When YGaN2 (space group P-3m1) is calculated with DFT-r2SCAN, the theoretical band gap Eg is 0.7 eV.